Computed values

crystal, symmetry, case, method, "band-gap energy of the bands employed, from HSE06 with spin-orbit coupling (SOC) [eV]"
ordered Sb₂Te₁.₅S₁.₅, "R3m, #160", -, r2SCAN's bands fitted to HSE06's (with spin-orbit coupling), 0.23
K₂PbIn₂O₆, "C2/m, #12", -, r2SCAN's bands fitted to HSE06's (with spin-orbit coupling), 3.11
ordered GaSe₀.₇₅S₀.₂₅, "P2₁/m, #11", "temperature: 600, bands: hse06, carriers: holes, doping: 19", r2SCAN's bands fitted to HSE06's (with spin-orbit coupling), 1.99
stannite Cu₂HgGeS₄, "I4̄2m, #121", -, r2SCAN's bands fitted to HSE06's (with spin-orbit coupling), 1.17
Ca₂CdSb₂, "Pnma, #62", -, r2SCAN's bands fitted to HSE06's (with spin-orbit coupling), 0.43
BaIn2Sb4, Pnma, -, r2SCAN's bands fitted to HSE06's (with spin-orbit coupling), 0.47
Cd₂ZnSe₃, "Imm2, #44", -, r2SCAN's bands fitted to HSE06's (with spin-orbit coupling), 1.60
Rb₂CrO₄, "Pnma, #62", -, r2SCAN's bands fitted to HSE06's (with spin-orbit coupling), 4.60
Cu₂MgSiSe₂S₂, "Pmn2₁, #31", "temperature: 600, bands: hse06, carriers: electrons, doping: 19", r2SCAN's bands fitted to HSE06's (with spin-orbit coupling), 2.42
CuBe2AlTe4, I-42m, -, r2SCAN's bands fitted to HSE06's (with spin-orbit coupling), 2.01
Cu₂InAlTe₄, "I4̄, #82", -, r2SCAN's bands fitted to HSE06's (with spin-orbit coupling), 1.34
CuCdGaS₃, "Cc, #9", "temperature: 600, bands: hse06, carriers: holes, doping: 19", r2SCAN's bands fitted to HSE06's (with spin-orbit coupling), 1.75
AgSbTeO₆, "P3̄1c, #163", -, r2SCAN's bands fitted to HSE06's (with spin-orbit coupling), 1.88
WSe2, R3m, -, r2SCAN's bands fitted to HSE06's (with spin-orbit coupling), 1.09
zircon LuVO₄, -, -, r2SCAN's bands fitted to HSE06's (with spin-orbit coupling), 4.48
Mg2HgZn2Se5, I-4m2, -, r2SCAN's bands fitted to HSE06's (with spin-orbit coupling), 1.81
Cs₂MgSnTe₄, "I4̄2m, #121", -, r2SCAN's bands fitted to HSE06's (with spin-orbit coupling), 1.64
KGaSb₄, "Pnma, #62", -, r2SCAN's bands fitted to HSE06's (with spin-orbit coupling), 0.75
Cd₃Te₂S, "Cc, #9", "temperature: 600, bands: hse06, carriers: electrons, doping: 19", r2SCAN's bands fitted to HSE06's (with spin-orbit coupling), 1.30
Cd₄BeS₅, "I4̄, #82", -, r2SCAN's bands fitted to HSE06's (with spin-orbit coupling), 2.61
ZrSnO4, Cmmm, -, r2SCAN's bands fitted to HSE06's (with spin-orbit coupling), 3.96
CaBeSi₂As₄, "I4̄, #82", -, r2SCAN's bands fitted to HSE06's (with spin-orbit coupling), 1.48
Mg3ZnO4, Pmn21, -, r2SCAN's bands fitted to HSE06's (with spin-orbit coupling), 4.52
MgCdGe₂P₄, "I4̄, #82", -, r2SCAN's bands fitted to HSE06's (with spin-orbit coupling), 2.14
GaSbS₄, "P2/m, #10", -, r2SCAN's bands fitted to HSE06's (with spin-orbit coupling), 1.00
arsenopyrite-type RuSbTe, -, -, r2SCAN's bands fitted to HSE06's (with spin-orbit coupling), 1.44
CdAlON, "Pmc2₁, #26", -, r2SCAN's bands fitted to HSE06's (with spin-orbit coupling), 1.92
tetradymite-type Bi₂Te₂Se, -, -, r2SCAN's bands fitted to HSE06's (with spin-orbit coupling), 0.21
Ag₂CdSiTe₄, "I4̄, #82", -, r2SCAN's bands fitted to HSE06's (with spin-orbit coupling), 1.26
RbInTe2, I4/mcm, -, r2SCAN's bands fitted to HSE06's (with spin-orbit coupling), 1.63
PbCuAsO₄, "P1̄, #2", -, r2SCAN's bands fitted to HSE06's (with spin-orbit coupling), 3.05
Ba₂InO₃F, "P4/nmm, #129", -, r2SCAN's bands fitted to HSE06's (with spin-orbit coupling), 3.62